CsSbTeO₆ (P312); DFT-r2SCAN; static dielectric constant 6.7
Si₂Ge₃C (Imm2), +0.5% biaxial strain in the (001) plane; DFT-PBEsol; D(E) averaged from about 0.2 eV below to about 0.2 eV above EF 0.049 states/eV per atom; total energy per atom referenced to zero strain 0.478 meV atom⁻¹; mean in-plane stress σ∥ (positive = tensile) 0.874 GPa
CaCu₂GeS₂Te₂ (Fmm2); DFT-HSE06; calculated bandgap energy 1.94 eV
Ba₂BN₂H (R3̄m); HLE17; direction-averaged hole mass mh (harmonic mean) 2.104 m₀
PdSn2 (Fm-3m); DFT-PBEsol; min. optical phonon freq. at Γ (imag. as negative) 130.2 1/cm
CaCuGe (P4/nmm); DFT-r2SCAN (remark: without LO-TO splitting); maximum zone-center phonon frequency (no LO-TO splitting) 218 1/cm
Au₃Cr (Pm3̄m); PET-OMat-S (machine-learned potential) (remark: not the ground state); E_form 0.04 eV per atom
Ti4S3O3 (C2); AM05+U; DOS spin polarization near EF 39.77 %; maximum local spin moment 0.784 Bohr magnetons
Ag₅Zr (P4/mmm); DFT-PBEsol; electrical resistivity at 300 K 15.0 μΩ·cm
GaBiO₃ (Pcca), -2.4% uniaxial strain along [001]; r2SCAN+D4; total energy per atom referenced to zero strain 1.816 meV atom⁻¹; uniaxial stress σ (positive in tension) -1.753 GPa
Ba4As (Pm-3m); DFT-PBEsol; min. optical phonon freq. at Γ (imag. as negative) 21.63 1/cm
PdAu (Pmmn), on the lattice of AuCu; DFT-PBEsol; D(E) averaged from about 0.2 eV below to about 0.2 eV above EF 0.728 states/eV per atom; Fermi-surface average of vF 4.302 10⁵ m/s
Sc₆Si₂TeSe₃ (C2); r2SCAN+SOC; D(E) averaged from about 0.4 eV below to about 0.4 eV above EF 0.362 states/eV per atom; alloy formation enthalpy from the Immm parent compounds Sc₃SiSe₂ and Sc₃SiTe₂ 13.17 meV atom⁻¹
BiCoS (Pmn2₁); PBEsol+DMFT; largest lasting magnetic moment of any d shell in the paramagnetic regime 0.187 Bohr magnetons; max. d-shell μ_inst 1.386 Bohr magnetons; quasiparticle mass renormalisation 1.434
wurtzite CdSe (P63mc), -0.75% uniaxial strain along [11-20]; MS-B86bl; calculated bandgap energy 0.88 eV [lab value: unstrained CdSe (wurtzite, P63mc): band gap 1.75 eV (298 K)]
Hg₄SSe₃ (R3m), on the lattice of Cd4SSe3; DFT-PBEsol; min. optical phonon freq. at Γ (imag. as negative) 16.82 1/cm
Zn₃Mo (Pmm2); DFT-PBEsol; min. optical phonon freq. at Γ (imag. as negative) 71.60 1/cm
potassium germyl (R3m); vdW-DF-cx; direction-averaged hole mass mh (harmonic mean) 0.435 m₀
C15 Pt₂Na (Fd3̄m); DFT-HSE06 (remark: doubtful); D(E) averaged from about 0.2 eV below to about 0.2 eV above EF 0.271 states/eV per atom
Be2Zn3S4Se (I-4m2); GW (G0W0@r2SCAN); calculated lowest direct bandgap 4.255 eV
TaZrVN3 (P3); DFT-PBEsol; volume per atom 10.9 Å³/atom
cubic cadmium sulphide (F4̄3m), +1% biaxial strain in the (111) plane; DFT-HSE06; calculated lowest direct bandgap 1.984 eV [lab value: unstrained CdS (cubic, F-43m): band gap 2.5 eV (298 K)]
CaBa₄Te₅ (I4/mmm); DFT-PBEsol; min. optical phonon freq. at Γ (imag. as negative) 25.19 1/cm
PtTe (Cmcm); DFT-PBEsol; electron-phonon coupling constant λ 0.405; electron mean free path λ (300 K) 10.74 nm